MgO (100)/Ba2In2O5 (100) interface; r2SCAN+rVV10; closest atomic contact across the interface 1.96 Å
Al (100)/BiCuS2 (001) interface; r2SCAN+rVV10; closest atomic contact across the interface 2.38 Å; interface dipole -0.547 eV
ZrTe3 (001)/BaAgP (10-10) interface; r2SCAN+rVV10; closest atomic contact across the interface 2.84 Å; interface dipole 1.18 eV
I4/mcm Zr2Ni(101) on Fm-3m PbSe(110); r2SCAN+rVV10; closest atomic contact across the interface 2.39 Å; interface dipole -0.527 eV